According to r²SCAN, gallium diffusing interstitially in MgO (magnesium oxide) (path: the lowest for long-range travel, charge +3) (remark: not checked against measurements) has a migration barrier of 0.76 eV.

At the PBEsol ΔSCF on HSE06 geometries level, an N atom (bonded to 1 H at 1.01 Å and 3 Ga at 1.95 to 1.98 Å; 1.1 Å into the GaN from the interface at the N face (000-1) of GaN) in a stack of (0001) GaN capped with HfO$_2$ (remark: atoms' shifts narrowly missed their lab check; one small model of the interface) shows a core-level N 1s binding-energy shift (relative to the mean line inside the GaN) of 0.65 eV, an initial-state part of the N 1s shift (relative to the mean line inside the GaN) of 0.24 eV and a final-state (screening) part of the N 1s shift (relative to the mean line inside the GaN) of 0.41 eV.

At the r²SCAN level, the complex formed by zinc incorporated on the indium sublattice and an oxygen vacancy defect in bixbyite indium(III) oxide [Ia$\bar{3}$, No. 206] (charge +1, on the In site with 6 O at 2.13 to 2.23 Å) shows a Bader charge of In (one atom 3.2 Å from the defect's centre) of 1.87 e, a Bader charge of In (one atom 3.3 Å from the defect's centre) of 1.87 e, a Bader charge of O (one atom 3.4 Å from the defect's centre) of -1.28 e, a Bader charge of In (one atom 3.6 Å from the defect's centre) of 1.93 e, a Bader charge of O (one atom 3.6 Å from the defect's centre) of -1.27 e and a Bader charge of O (one atom 3.7 Å from the defect's centre) of -1.27 e.

At the r2SCAN+rVV10 level, HfI4 adsorbed on bare α-MoO3(010) (coverage 0.77 per nm², intact) (remark: the gap nearly closes, so it's sensitive to the cell and method; at best metastable, as a reacted form is lower in r2SCAN+rVV10) shows a deformation energy of the surface of 0.20 eV, a deformation energy of the adsorbate of 0.57 eV, an interaction energy of the deformed adsorbate and surface of -1.39 eV, a nonlocal dispersion term of the adsorption energy of -0.59 eV, a zero-point energy change on adsorption of 0.01 eV and a highest harmonic wavenumber of the adsorbate of 208 cm-1.

According to LAK ΔSCF on r2SCAN geometries, an In atom (with a share of the trapped electrons; neighbours O at 2.20, 2.20, 2.25 and 2.46 Å; nearest metal Zn at 2.85 Å; 3.07 Å from the defect) at interstitial H (charge -1; as a hydroxyl; nearest metals Zn at 2.3 Å, Zn at 2.4 Å, Zn at 2.4 Å, Zn at 2.5 Å and In at 2.8 Å) in amorphous In-Zn oxide (In:Zn = 1:5) (remark: not checked against measurements; a learned potential made the glass; it may ionize in a larger cell; metals trap two of the electrons, and in HSE06 such forms are almost never as stable as charge +1; without the cell's charged background, about 0.2 eV higher per unit of positive charge) has a core-level In 3d binding-energy shift (relative to its element's mean in the defect-free film) of -0.41 eV.

According to ωB97M-V//ωB97X-D3(BJ), the gas-phase ligand-exchange reaction Co(CH$_2$CHCH$_2$)(CO)$_3$ + Si$_2$H$_6$ → CoH(CO)$_3$ + CH$_2$CHCH$_2$SiH$_2$SiH$_3$ (remark: not checked against measurements; DFT didn't confirm the whole path; a structure keeps a stray imaginary mode; part of the path wasn't followed, so the barrier may be higher) has a transition-state enthalpy at 298 K (relative to the separated reactants, singlet path) of 117.7 kJ/mol.

According to PBEsol, Y-doped rutile TiO$_2$ with 4 Y replacing Ti and 2 O vacancies per 8 formula units (lowest arrangement found, stress-free, space group P1, the ideal rutile cell's axes a ≤ b) (remark: the same calculation in r2SCAN+rVV10 missed its lab check; the rutile cell is probably only metastable; undoped rutile TiO2 comes out much too soft) has a soft-mode frequency along a of 215 cm-1, a soft-mode frequency along b of 228 cm-1, a soft-mode frequency along c of 246 cm-1, a soft-mode share of the ionic permittivity along a of 0.09, a soft-mode share of the ionic permittivity along b of 0.14 and a soft-mode share of the ionic permittivity along c of 0.11.

According to r²SCAN, Pt$_2$Si (diplatinum silicide) [I4/mmm, No. 139] (in tension along [110], other stresses relaxed) (remark: past the peak, where the crystal may have given way) has a strain energy (at 2.5% tensile strain) of 8.9 meV/atom.